First-principles data

Task: estimate the PET-OMat-S (machine-learned potential) result for Hf2TeSe3 (space group Cm) (remark: doubtful: it includes the strain energy of another functional's geometry).
Answer: energy of mixing ΔE_mix (reference states: HfSe2 and HfTe2, both in space group P-3m1) 2.895 meV per atom